First-principles data

CCSD(T)//ωB97X-D3(BJ) predicts that the gas-phase dissociative ionization e⁻ + InH2(NHtBu) → InH2 + NHtBu⁺ (rearranged) + 2 e⁻ (remark: not checked against measurements) has a thermochemical threshold energy at 0 K of 8.16 eV.

r²SCAN gives Cu in Fm-3m (under a constant hydrostatic pressure of 8 GPa, in tension along [111], other stresses relaxed, stress and strain counted from the hydrostatic state) (remark: past the first instability in r2SCAN) a true tensile stress (at 27.5% tensile strain) of 31.3 GPa and a true tensile stress (at 30% tensile strain) of 30.6 GPa.

HSE06-D3(BJ)//r²SCAN+rVV10 gives the reaction Si-H* + TaCl5 → Si-TaCl4* + HCl (ligand exchange on a hydrogen-ended surface) on Si(100)-2×1 fully terminated by H–Si–Si–H dimers (cell area 1.18 nm²) (remark: not checked against measurements) an activation barrier (from the adsorbed state) of 1.26 eV, a transition-state energy (relative to the separated reactants) of 0.26 eV, a reverse barrier (from the adsorbed products) of 0.25 eV and an overall barrier (largest rise from any state to a later one, desorption included) of 1.26 eV.

r²SCAN+rVV10 gives bis(ethylbenzene)molybdenum adsorbed on methyl-functionalized amorphous SiO2 (model of SiOCH) with 2.8 Si-CH3/nm² and 1.4 OH/nm² (surface cell area 1.45 nm²) (remark: one patch of a glass that a learned potential made; the slab may have a lower form) a shortest distance from the molecule's Mo to the surface's H of 2.75 Å and a net Bader charge of the adsorbed molecule of 0.06 e.